| compound | symmetry | functional | static relative permittivity |
|---|---|---|---|
| Ir4P4TeS3 | R3 | DFT-PBEsol | 20 |
| F6MgTi | Fm-3m | DFT-PBEsol | 6 |